Computed values

single molybdenum atom on the (110) face of copper; r2SCAN+rVV10 (remark: the adatom is metastable, as it's lower once it enters or rearranges the surface; functionals disagree on its spin); minimum adatom–Cu distance in the ground-state adsorption geometry: 2.60 Å; adatom height at the lowest-energy site, relative to the outermost atom of the clean surface: 1.41 Å; Bader charge at the most stable site: 0.40 e; magnitude of the adatom's Hirshfeld magnetic moment (spin only) at the lowest-energy site: 3.74 Bohr magnetons